DFT results

Calculations on LiNbO₃ in C2/m with PBEsol (remark: doubtful: it includes the strain energy of another functional's geometry) yield a formation energy of -2.50 eV/atom. In the lab, LiNbO3 (hexagonal, R3c) shows a formation enthalpy of -1365.2 kJ/mol, or -2.8299 eV/atom (298 K).
With PBE, we obtain for Ca2Pb in Fm-3m a formation energy of -0.52 eV/atom. In the lab, Ca2Pb (Pnma) shows a formation enthalpy of -51.5 kcal/mol (298 K).